KNiRhS3 (P21/m); DFT (r2SCAN); mh* along b: 0.70 m₀; effective hole mass mh parallel to [101]: 4.3 m₀
monoclinic Br6FrI (C2/m); r2SCAN+rVV10; hole mass 24° off [101]: 0.36 m₀; mh* along b: 0.63 m₀; hole mass 4° off [10−1]: 3.7 m₀
HgZrSe2 (R-3m); r2SCAN+rVV10; basal-plane hole effective mass: 0.80 m₀; hole effective mass along [001]: 0.15 m₀
TlBi2O4Br (P4/mmm); DFT (r2SCAN); basal-plane hole effective mass: 1.1 m₀; hole effective mass along [001]: 1.0 m₀